First-principles data

At the PBEsol level, Ti at the Σ5 (001) twist grain boundary in fcc Al (one solute atom per 0.80 nm²) (remark: the same calculation in r2SCAN missed its lab check; may depend on the cell's size) shows a segregation energy from a substitutional site in bulk Al (negative if bound) (most stable site) of -0.23 eV.